{"formula": "tetragonal BaO2", "xc": "r2SCAN meta-GGA", "remark": "doubtful", "hole effective mass (harmonic mean over directions) [m₀]": 2.868}
{"formula": "LiNbO3", "sg": "C2/m", "case": "+1% uniaxial strain along [010]", "xc": "DFT (PBEsol)", "remark": "doubtful", "electron band mass [m₀]": 3.61}
{"formula": "Ga6N5P", "sg": "Cm", "xc": "PBEsol+D3", "mean atomic volume [Å³ per atom]": 12.6}
{"formula": "Ga2TeSe", "sg": "R3m", "xc": "r²SCAN+D3(BJ)", "remark": "doubtful: it includes the strain energy of another functional's geometry", "ΔH_f [eV atom⁻¹]": -0.51}
{"formula": "GaB5N3P3", "sg": "P3m1", "xc": "r²SCAN+rVV10", "average DOS within approximately ±0.4 eV of the Fermi level [states/eV per atom]": 0.252}
{"formula": "Mo4IrPt2Ag", "sg": "Pmm2", "xc": "DFT (PBE)", "average DOS within approximately ±0.2 eV of the Fermi level [states/eV per atom]": 0.723}
{"formula": "1T-ZrSe2", "xc": "r²SCAN+D3(BJ)", "ΔH_f [eV atom⁻¹]": -1.58}
{"formula": "PdNiSi", "sg": "P-62m", "xc": "DFT (PBEsol)", "ΔH_f [eV atom⁻¹]": -0.70}
{"formula": "BaAl2ZrO6", "sg": "R32", "case": "external pressure of 8 GPa", "xc": "HSE06@PBE", "calculated bandgap energy [eV]": 5.02}
{"formula": "Sr2PtSO6", "sg": "I4/m", "xc": "DFT (PBE)", "calculated bandgap energy [eV]": 1.37}
{"formula": "W2MoS9", "sg": "Cmmm", "case": "at 0.5 GPa", "xc": "DFT (PBEsol)", "average DOS within approximately ±0.4 eV of the Fermi level [states/eV per atom]": 0.593}
{"formula": "W2HfS4Se2", "sg": "Cm", "xc": "PBE+D3(BJ)", "⟨d_NN⟩ (Hf site, 6-fold coordination) [Å]": 2.520}
{"formula": "NiAs-type ScTe", "sg": "P63/mmc", "case": "started as NiAs type", "xc": "r2SCAN meta-GGA", "remark": "doubtful: it includes the strain energy of another functional's geometry", "ΔH_f [eV atom⁻¹]": -1.35}
{"formula": "Cd2PCl", "case": "two-dimensional (2D) nanosheet, ΔL/L_0 = +2.4% along the in-plane direction orthogonal to a shortest lattice vector, other dimensions clamped", "xc": "DFT (PBE)", "⟨d_NN⟩ [Å]": 2.572, "thickness t measured between outermost atomic centres [Å]": 3.763, "shortest Cl–X distance (X in the first shell) [Å]": 2.774, "maximum distance from Cl to its first-shell neighbors [Å]": 2.840}
{"formula": "YScGaN3", "sg": "Cm", "xc": "DFT (PBEsol)", "mean atomic volume [Å³ per atom]": 11.8}
{"formula": "MnPBr", "sg": "Pca21", "case": "spin-unpolarized", "xc": "DFT (PBE)", "energy difference ΔE with respect to the ferromagnetically initialised state [meV per Mn atom]": 314.9}
{"formula": "Ta2NbVO10", "sg": "Pm", "xc": "r2SCAN meta-GGA", "ΔH_f [eV atom⁻¹]": -2.86}
{"formula": "BaSrZr2O6", "sg": "P4/mmm", "case": "+2.4% equibiaxial strain in (001)", "xc": "rigid-ion Morse (force field)", "mean atomic volume [Å³ per atom]": 15.2}
{"formula": "TaSnTe4", "sg": "P-6m2", "xc": "rev-vdW-DF2", "a [Å]": 3.701, "c [Å]": 14.77, "crystallographic density D_x [g/cm^3]": 7.677, "⟨d_NN⟩ [Å]": 2.945, "shortest Ta–X distance (X in the first shell) [Å]": 2.812, "maximum distance from Ta to its first-shell neighbors [Å]": 2.812}
{"formula": "Cu3ZnO4", "sg": "Pmm2", "xc": "SevenNet-l3i5 (machine-learned potential)", "ΔH_f [eV atom⁻¹]": -0.65}
{"formula": "BaSrRu2O6", "sg": "Imm2", "xc": "HSEsol", "max. atomic spin moment m_s [μB]": 1.140}
{"formula": "HfV3O8", "sg": "Pm", "xc": "HSE06 hybrid DFT", "net magnetic moment μ [Bohr magnetons per atom]": 0.25}
{"formula": "Fe2PtPd", "sg": "Pmmm", "xc": "DFT (PBEsol)", "mean atomic volume [Å³ per atom]": 13.3}
{"formula": "Zn4SbB3O10", "sg": "Cm", "xc": "MACE-MPA-0 (machine-learned potential)", "polycrystalline shear modulus in the Voigt-Reuss-Hill approximation [GPa]": 26.93, "E_Hill [GPa]": 70.52, "Poisson's ratio ν_H in the Hill approximation": 0.309, "isotropic aggregate V_P [km s⁻¹]": 4.713, "speed of sound (shear waves, polycrystal) [km s⁻¹]": 2.477, "elastic Debye temperature θ_D [K]": 359.2}
{"formula": "ordered CoGe0.25Si0.75", "sg": "R3", "case": "uniaxial [11-20] strain of +2%", "xc": "DFT (PBE)", "mean atomic volume [Å³ per atom]": 11.4}
{"formula": "Ni2AlSb", "sg": "P4mm", "case": "+3% equibiaxial strain in (100)", "xc": "DFT (PBEsol)", "calculated bandgap energy [eV]": 0.00}
{"formula": "Na2CdGe", "sg": "F-43m", "xc": "DFT (PBE)", "bulk modulus K [GPa]": 29}
{"formula": "antiperovskite Ca3PbO", "sg": "Pm-3m", "xc": "DFT-LDA", "bulk modulus K [GPa]": 64}
{"formula": "InGaP2", "sg": "P3m1", "xc": "vdW-DF", "lowest zone-centre optic mode frequency (negative when imaginary) [cm-1]": 60.86}
{"formula": "SnGeSe2", "sg": "R-3m", "case": "-0.75% uniaxial strain along [1-100]", "xc": "DFT-LDA", "energy difference ΔE with respect to the unstrained lattice [meV atom⁻¹]": 0.323, "uniaxial stress (tension positive) [GPa]": -0.574}
{"formula": "NiTiCl6", "sg": "R3", "xc": "revPBE", "net magnetic moment μ [Bohr magnetons per atom]": 0.25}
{"formula": "HfFe6Ge6", "sg": "P6/mmm", "case": "spin-unpolarized", "xc": "DFT (PBE)", "remark": "doubtful: it includes the strain energy of another functional's geometry", "ΔE relative to the FM-initialized calculation [meV per Fe atom]": 166.6}